Simulation summary

When Os on the Zr site in monoclinic ZrO$_{2}$ (space group P2$_{1}$/c) (ground-state structure at each charge state q) is calculated with DD-r2SCAN (remark: not checked against measurements), the relaxation volume (charge -1, Fermi level at the valence band top) is 1.5 Å³ and the relaxation volume (charge -1, Fermi level at the conduction band bottom) is 1.2 Å³.